trigonal In2GaAlAs4 [P3m1]; PBEsol; VRH shear modulus G: 30.66 GPa; Hill-averaged Young's modulus: 78.84 GPa; C11: 104.7 GPa; C12: 44.08 GPa; C13: 31.92 GPa; C33: 127.3 GPa
trigonal CsHgInCl6 [P312]; r2SCAN; VRH shear modulus G: 5.10 GPa; Hill-averaged Young's modulus: 13.86 GPa; C11: 29.35 GPa; C12: 17.64 GPa; C13: 11.50 GPa
tetragonal Sc5In4Tl [P4/mmm]; PET-OMAD-S (machine-learned potential); VRH shear modulus G: 35.89 GPa; Hill-averaged Young's modulus: 91.80 GPa; C11: 107.1 GPa; C12: 38.27 GPa; C13: 59.47 GPa; C33: 94.88 GPa
monoclinic Sr3Al2Cd4 [C2/m]; PET-OMat-S (machine-learned potential); VRH shear modulus G: 16.96 GPa; Hill-averaged Young's modulus: 43.14 GPa; VRH Poisson's ratio: 0.272; longitudinal sound velocity vl (polycrystalline): 3.333 km/s; polycrystalline shear wave velocity: 1.866 km/s; Debye temperature ΘD from the average sound velocity: 201.2 K
cubic Si3As4 [P-43m]; PBEsol; VRH shear modulus G: 41.22 GPa; Hill-averaged Young's modulus: 101.8 GPa; C11: 103.9 GPa; C12: 44.37 GPa; C44: 51.28 GPa
hexagonal NpF3 (neptunium trifluoride) [P63/m]; SevenNet-0+D3(BJ) (machine-learned potential); VRH shear modulus G: 22.33 GPa; Hill-averaged Young's modulus: 59.07 GPa; C11: 69.66 GPa; C12: 43.80 GPa; C13: 41.56 GPa; C33: 118.6 GPa
tetragonal TiVSi [P4/nmm]; MACE-MPA-0 (machine-learned potential) (remark: doubtful: the cell is unstable against strain in DFT); VRH shear modulus G: 53.05 GPa; Hill-averaged Young's modulus: 141.1 GPa; C11: 168.8 GPa; C12: 161.8 GPa; C13: 70.43 GPa; C33: 306.0 GPa
Sc3TaSn2 [P-3m1]; PET-OMAD-S (machine-learned potential); VRH shear modulus G: 43.22 GPa; Hill-averaged Young's modulus: 111.9 GPa; C11: 159.9 GPa; C12: 84.76 GPa; C13: 36.80 GPa; C33: 180.2 GPa